Computed values

[HSE06] Mo7Co6 intermetallic [R-3m, rhombohedral]: volume = 12.7 Å³ per atom
[HSEsol+SOC] ordered Mo1.5W1.5Si [R32, rhombohedral], +2% biaxial (0001) strain at constant perpendicular cell length: density of states within about 0.2 eV of the Fermi level = 0.346 states/eV per atom, energy relative to the unstrained cell = 23.63 meV/atom, mean in-plane stress, positive in tension = 12.58 GPa
[PBEsol] Ta3Os [Pm-3n]: Poisson's ratio (Hill average) = 0.308, longitudinal speed of sound in a polycrystal = 4.836 km/s, transverse speed of sound in a polycrystal = 2.547 km/s, elastic Debye temperature = 331.6 K
[r²SCAN] lead tin mercury selenide PbSnHg2Se4 [R3m, rhombohedral]: density = 8.367 g/cm³, mean distance to the nearest neighbour = 2.929 Å, lattice constant a = 4.195 Å, lattice constant c = 40.74 Å, mean distance from the Hg site to its 6 nearest neighbours = 2.915 Å
[PBEsol+DMFT] Pd2CuIn intermetallic [P4/mmm, tetragonal]: largest lasting moment of a d shell in the paramagnet = 0.000 μB, largest instantaneous moment of a d shell = 0.652 μB, mass enhancement of the quasiparticles = 1.011
[rMS-RPBEl] Hf4AlC2As [P-6m2, hexagonal], cell parameters taken from Hf4InC2As: density of states within about 0.2 eV of the Fermi level = 0.417 states/eV per atom
[r²SCAN] cadmium lanthanum manganese oxide CdLa2MnO6 [R3, rhombohedral], R3 ordering, 57% unlike pairs: electron effective mass = 1.51 electron masses
[PBEsol] KMgBiI6 [P312], +1.5% biaxial strain in the (0001) plane: electron effective mass = 0.91 electron masses
[PBEsol] Ti3Nb2V2N7 [R3m]: volume = 9.4 Å³ per atom
[PBEsol] vanadium molybdenum silicide V2MoSi2 [P4/mbm, tetragonal]: elastic constant C33 = 281.5 GPa, elastic constant C44 = 137.1 GPa, Poisson's ratio (Hill average) = 0.266, longitudinal speed of sound in a polycrystal = 7.632 km/s, transverse speed of sound in a polycrystal = 4.307 km/s, elastic Debye temperature = 603.0 K
[revTPSS] WMoS3Se, nanosheet, uniaxially strained in-plane by +1%, normal to a shortest lattice vector (remark: doubtful): hole mass (harmonic mean over directions) = 0.486 m_e
[PBEsol+DMFT] manganese nitride Mn2N [P-31m, trigonal]: largest lasting moment of a d shell in the paramagnet = 2.626 μB, largest instantaneous moment of a d shell = 3.097 μB
[r²SCAN+SOC] Pt5Ga3 intermetallic [Pbam, orthorhombic]: density of states within about 0.4 eV of the Fermi level = 0.287 states/eV per atom
[PBEsol] MgZrSi2O7 [C2]: calculated band gap = 4.56 eV
[PBEsol] ordered In0.5Ga0.5Se [P4/mmm, tetragonal]: lowest optical phonon at the zone centre (negative if imaginary) = 50.52 cm⁻¹
[WC] Ba2CdSe2F2 [P-4m2], +3.6% shear strain between [100] and [001]: energy relative to the unstrained cell = 3.096 meV/atom, shear stress = 1.130 GPa
[r²SCAN] Na2CdGeS4 [I-42m, tetragonal]: volume = 25.0 Å³ per atom
[LDA] Co9ZnGa2 intermetallic [P4/mmm, tetragonal], (001) in-plane biaxial strain of -4.5%: magnetic moment = 0.98 μB per atom
[EV93] YTeF [P63/mmc, hexagonal]: electron effective mass = 0.46 electron masses
[r²SCAN] Zr5Cu3 intermetallic [P4/mmm, tetragonal], +1.5% biaxial (001) strain at constant perpendicular cell length: calculated band gap = 0.00 eV
[HSE06] TmZnSn [P63/mmc], on the lattice of TmZnAl: calculated band gap = 0.00 eV
[PBEsol] ScNi3Ga2 intermetallic [P63/mmc, hexagonal], -3% [0001] uniaxial strain, lateral dimensions fixed: density of states within about 0.4 eV of the Fermi level = 0.494 states/eV per atom, energy relative to the unstrained cell = 8.080 meV/atom, uniaxial stress, positive in tension = -6.922 GPa
[r²SCAN+rVV10] calcium ruthenium lead oxide CaRuPb2O6 [R-3, rhombohedral], R-3 ordering, 57% unlike pairs: magnetic moment = 0.20 μB per atom
[MACE-MPA-0 (machine-learned potential)] barium scandium titanium oxide Ba3ScTi2O9 [P-3m1, trigonal]: elastic constant C44 = 71.78 GPa, Poisson's ratio (Hill average) = 0.269, longitudinal speed of sound in a polycrystal = 6.499 km/s, transverse speed of sound in a polycrystal = 3.655 km/s, elastic Debye temperature = 506.1 K
[GW (G0W0@PBE)] AlB5N6 [P3m1, trigonal]: calculated band gap = 4.97 eV
[PET-MAD-S 1.6 (machine-learned potential)] ordered Cd0.8Zn0.2S [I-4m2, tetragonal], (001) in-plane biaxial strain of -0.8%: volume = 24.0 Å³ per atom
[MACE-MPA-0 (machine-learned potential)] mercury zinc tin antimonide HgZnSn2Sb4 [Aem2, orthorhombic]: transverse speed of sound in a polycrystal = 1.399 km/s, elastic Debye temperature = 144.7 K
[optB88-vdW] Hf4TiMo intermetallic [Amm2, orthorhombic], P = 4 GPa: density of states within about 0.2 eV of the Fermi level = 1.198 states/eV per atom
[MACE-MPA-0 (machine-learned potential)] TaRuCoAl intermetallic [Pmmm, orthorhombic]: formation energy = -0.50 eV per atom
[SG4] zinc lead telluride ZnPbTe2 [P4/mmm, tetragonal]: elastic Debye temperature = 183.6 K
[r²SCAN] Ni2MnFe intermetallic [P4/mmm, tetragonal] (remark: doubtful: it includes the strain energy of another functional's geometry): energy relative to the Pmmm order = 41.70 meV/atom
[MACE-MPA-0 (machine-learned potential)] RhCo2Ir2Al5 intermetallic [P4/mmm, tetragonal], cell parameters taken from RhCo2Ni2Al5: bulk modulus = 298 GPa